Computed values

Compound, Case, Theory, Remark, "ΔE_rxn of O vacancy filling (½N2 reference, charge 0 → -1, E_F = E_C, negative when favored) [eV]", "ΔE_rxn of O vacancy filling (½N2 reference, charge +2 → -1, E_F = E_C, negative when favored) [eV]"
"nitrogen-on-oxygen substitutional defect in InGaZnO4 (amorphous, low density, 4.75 g/cm³)", "original O-site coordination: 1 Ga + 2 In at 1.82, 2.06 and 2.11 Å, respectively", DD-PBE0, "a learned potential made the glass; not checked against measurements, and a related check on crystals missed; one site in one model", 0.30, -1.30